[LDA] bilayer of BiTeI (I-Bi-Te from the bottom) on BiTeI (Te-Bi-I from the bottom) midway between AbC AbC and AbC BcA stacking, site order: bottom to top, uppercase = anion (remark: not checked against measurements): E − E(AbC AbC) = 21.98 meV per unit cell, perpendicular distance between facing atomic planes of neighbouring layers = 3.264 Å
[r2SCAN+rVV10] upper-layer-shifted HfSSe/HfSe2 bilayer, 5/6 of the long diagonal from AbC CaB, with HfSSe on top ordered S-Hf-Se from the bottom, AbC AbC at 1/3, sites lettered bottom first, anions capitalized, common strained lattice (remark: not checked against measurements): E − E(AbC AbC) = 52.87 meV per unit cell, perpendicular distance between facing atomic planes of neighbouring layers = 3.453 Å, potential step ΔV (upper minus lower vacuum) = -66.8 mV
[r2SCAN+rVV10] 1L CdCl2 on 1L SnSe2 in parallel orientation with AbC BcA registry, stacking sequence read from the bottom up, capital letters denote anions, lattice-matched by strain (remark: not checked against measurements): E − E(AbC AbC) = 0.45 meV per unit cell, perpendicular distance between facing atomic planes of neighbouring layers = 3.142 Å, potential step ΔV (upper minus lower vacuum) = 53.7 mV, interlayer shear frequency ω_S in the rigid-layer model = 14.6 1/cm, out-of-plane rigid-layer mode frequency = 28.7 1/cm, bottom-to-top interlayer electron transfer Δn = -1.66 ×10¹² cm⁻²
[rev-vdW-DF2] a bilayer of SnSSe (S-Sn-Se from the bottom) on SnS2 midway between AbC AbC and AbC BcA stacking, sites lettered from the bottom, anions in capitals, strained to a common lattice (remark: not checked against measurements; sensitive to the choice of valence shells): E − E(AbC AbC) = 29.05 meV per unit cell, perpendicular distance between facing atomic planes of neighbouring layers = 3.081 Å
[LDA] PtSSe on ZrS2 with the S plane at the interface (S-Pt-Se upward), midway between AbC AbC and AbC BcA stacking, stacking sequence read from the bottom up, capital letters denote anions, lattice-matched by strain (remark: not checked against measurements): E − E(AbC AbC) = 49.67 meV per unit cell, perpendicular distance between facing atomic planes of neighbouring layers = 2.854 Å, potential step ΔV (upper minus lower vacuum) = 683.3 mV
[HSE06-D3(BJ) on r2SCAN+rVV10 geometries] a parallel bilayer of CdI2-type ZnBr2 on PtSe2 in AbC CaB stacking, sites lettered from the bottom, anions in capitals, strained to a common lattice (remark: not checked against measurements; sensitive to the layer spacing, which this method didn't relax): E − E(AbC AbC) = 101.33 meV per unit cell
[HSE06-D3(BJ) on r2SCAN+rVV10 geometries] ZrSSe/SnSe2 heterobilayer (top/bottom) in AbC/CaB stacking, upper layer Se-Zr-S bottom to top, stacking sequence read from the bottom up, capital letters denote anions, lattice-matched by strain (remark: not checked against measurements; sensitive to the layer spacing, which this method didn't relax): E − E(AbC AbC) = 134.57 meV per unit cell
[r2SCAN+rVV10] ZrSSe on SnS2 with the Se plane at the interface (Se-Zr-S upward), midway between AbC AbC and AbC BcA stacking, stacking sequence read from the bottom up, capital letters denote anions, lattice-matched by strain (remark: not checked against measurements): E − E(AbC AbC) = 22.03 meV per unit cell, perpendicular distance between facing atomic planes of neighbouring layers = 3.209 Å, potential step ΔV (upper minus lower vacuum) = 44.8 mV
[r2SCAN+rVV10] a bilayer of BiTeCl (Cl-Bi-Te from the bottom) on BiTeCl (Te-Bi-Cl from the bottom) midway between AbC AbC and AbC BcA stacking, sites lettered from the bottom, anions in capitals (remark: not checked against measurements): E − E(AbC AbC) = 17.19 meV per unit cell, perpendicular distance between facing atomic planes of neighbouring layers = 2.890 Å
[LDA] SnSSe on HfSe2 with the S plane at the interface (S-Sn-Se upward), midway between AbC AbC and AbC BcA stacking, stacking sequence read from the bottom up, capital letters denote anions, lattice-matched by strain (remark: not checked against measurements; rough, as the gap is nearly or fully closed): E − E(AbC AbC) = 34.76 meV per unit cell, perpendicular distance between facing atomic planes of neighbouring layers = 2.962 Å, potential step ΔV (upper minus lower vacuum) = 190.9 mV
[LDA] a bilayer of SnSSe (Se-Sn-S from the bottom) on SnSSe (S-Sn-Se from the bottom) midway between AbC AbC and AbC BcA stacking, sites lettered from the bottom, anions in capitals (remark: not checked against measurements): E − E(AbC AbC) = 33.49 meV per unit cell, perpendicular distance between facing atomic planes of neighbouring layers = 3.058 Å
[r2SCAN+rVV10] a parallel bilayer of CdI2-type PbBr2 with its upper layer shifted 5/12 of the cell's long diagonal from AbC CaB stacking, sites lettered from the bottom, anions in capitals, AbC AbC is at 1/3 (remark: not checked against measurements): E − E(AbC AbC) = 11.23 meV per unit cell, perpendicular distance between facing atomic planes of neighbouring layers = 3.094 Å
[optB86b-vdW] a parallel bilayer of MgI2 midway between AbC AbC and AbC BcA stacking, sites lettered from the bottom, anions in capitals (remark: not checked against measurements; sensitive to the choice of valence shells): E − E(AbC AbC) = 16.70 meV per unit cell, perpendicular distance between facing atomic planes of neighbouring layers = 3.635 Å
[r2SCAN+rVV10] upper-layer-shifted PtSSe/HfS2 bilayer, 1/6 of the long diagonal from AbC CaB, with PtSSe on top ordered Se-Pt-S from the bottom, AbC AbC at 1/3, sites lettered bottom first, anions capitalized, common strained lattice (remark: not checked against measurements): E − E(AbC AbC) = 48.73 meV per unit cell, perpendicular distance between facing atomic planes of neighbouring layers = 3.452 Å, potential step ΔV (upper minus lower vacuum) = -666.0 mV
[optB86b-vdW] bilayer of ZrSSe (Se-Zr-S from the bottom) on ZrSSe (S-Zr-Se from the bottom) midway between AbC AbC and AbC BcA stacking, site order: bottom to top, uppercase = anion (remark: not checked against measurements; sensitive to the choice of valence shells): E − E(AbC AbC) = 33.17 meV per unit cell, perpendicular distance between facing atomic planes of neighbouring layers = 3.168 Å